First-principles data

We ran r2SCAN+rVV10 on the band of the O-H stretch of weakly hydrogen-bonded OH bonded to two Al and Hf (2 modes per cell) at the reacting site before the step O-H* + (O)2HfCl2* → (O)3HfCl* + HCl (earlier: HfCl4 binds at O-H and loses Cl as HCl, then the grafted group loses Cl as HCl to another O-H) on (0001)-oriented α-Al2O3 with a hydroxylated surface (15.3 bridging OH sites/nm²) (lateral cell size 1.4 nm²) (remark: such values missed their lab check in r2SCAN+rVV10) and found that its minimum harmonic wavenumber among the band's modes is 3657 1/cm, its harmonic wavenumber of the highest mode in the band is 3677 1/cm, its ν̃_harm (E ⊥ surface) is 3657 1/cm and its ω_harm (E ∥ surface) is 3677 1/cm.
We ran r2SCAN+rVV10 on the band of the rock of CH3 bonded to Si (the highest in wavenumber of 3 such; 3 modes per cell) at the reacting site before the step O-SiMe3* + SiH2(NEt2)2 → O-SiH2(NEt2)* + SiMe3(NEt2) (earlier: SiMe3(NMe2) binds at O-H and loses NMe2 as HNMe2) on hydroxylated (101) face of α-cristobalite SiO2 with 4.9 OH nm⁻² present as single silanols (lateral cell size 1.6 nm²) (remark: such values missed their lab check in r2SCAN+rVV10) and found that its minimum harmonic wavenumber among the band's modes is 852 1/cm, its harmonic wavenumber of the highest mode in the band is 875 1/cm, its ν̃_harm (E ⊥ surface) is 873 1/cm and its ω_harm (E ∥ surface) is 857 1/cm.
We ran r2SCAN+rVV10 on the band of the rock of CH3 bonded to C (mixed with the rock of CH2 bonded to C and O; the highest in wavenumber of 3 such; 3 modes per cell) at the reacting site after the step O-H* + Si(OEt)4 → O-Si(OEt)3* + EtOH on amorphous InGaZnO4 surface model (OH coverage = 6.9 nm⁻²) (lateral cell size 1.2 nm²) (remark: such values missed their lab check in r2SCAN+rVV10; one small patch, and a learned potential made the glass; the product may have lower forms) and found that its minimum harmonic wavenumber among the band's modes is 1177 1/cm and its harmonic wavenumber of the highest mode in the band is 1188 1/cm.
We ran r2SCAN+rVV10 on the band of the rock of CH3 bonded to Si (mixed with the antisymmetric Si-C stretch of CH3 bonded to Si; the 2nd highest in wavenumber of 3 such; 2 modes per cell) at the reacting site after the step SiMe3* → SiMe2* + Me* (earlier: SiMe3(NMe2) dissociates at its bond to NMe2) on pristine Ir(111) slab (lateral cell size 1.0 nm²) (remark: such values missed their lab check in r2SCAN+rVV10; the product may have lower forms) and found that its minimum harmonic wavenumber among the band's modes is 734 1/cm and its harmonic wavenumber of the highest mode in the band is 740 1/cm.
We ran r2SCAN+rVV10 on the band of the antisymmetric deformation of CH3 bonded to Si (2 modes per cell) at the reacting site after the step SiH3CH3(g) → SiH2CH3* + H* (at the two atoms of one dimer (bare Si and bare Si)) on clean (001) surface of Si0.25Ge0.75, 2×1-reconstructed (lateral cell size 2.5 nm²) (remark: the product may have lower forms) and found that its minimum harmonic wavenumber among the band's modes is 1438 1/cm and its harmonic wavenumber of the highest mode in the band is 1443 1/cm.
When the band of the Ge-H stretch of GeH3 bonded to Si (4 modes per cell) at the reacting site after the step Ge2H6(g) → GeH3* + GeH3* (at two top atoms that face each other across a trough (bare Si and bare Si)) on Si(110) covered with hydrogen except at the reacting site (lateral cell size 1.3 nm²) is calculated with r2SCAN+rVV10 (remark: the product may have lower forms), the minimum harmonic wavenumber among the band's modes is 2120 1/cm, the harmonic wavenumber of the highest mode in the band is 2155 1/cm, the ν̃_harm (E ⊥ surface) is 2129 1/cm and the ω_harm (E ∥ surface) is 2136 1/cm.
When the band of the bend of CH bonded to two C and Ru (mixed with the skeletal bend at CH bonded to two C and Ru; the 4th highest in wavenumber of 4 such; 6 modes per cell) at the reacting site after the step N-H* + Ru(EtCp)(dmpd) → N-Ru(EtCp)* + Hdmpd (dmpd = 2,4-dimethylpentadienyl) on (0001) face of beta-Si3N4 carrying 6.0 NH2 sites and 6.0 NH sites per nm² (lateral cell size 1.5 nm²) is calculated with r2SCAN+rVV10 (remark: such values missed their lab check in r2SCAN+rVV10; the product may have lower forms), the minimum harmonic wavenumber among the band's modes is 807 1/cm, the harmonic wavenumber of the highest mode in the band is 904 1/cm, the ν̃_harm (E ⊥ surface) is 856 1/cm and the ω_harm (E ∥ surface) is 864 1/cm.
When the band of the rock of CH3 bonded to In (the 3rd highest in wavenumber of 3 such; 2 modes per cell) at the reacting site after the step InMe3 → InMe2* + Me* on bare Rh(111) (1.0 nm² cell) is calculated with r2SCAN+rVV10 (remark: such values missed their lab check in r2SCAN+rVV10; the product may have lower forms), the minimum harmonic wavenumber among the band's modes is 615 1/cm and the harmonic wavenumber of the highest mode in the band is 624 1/cm.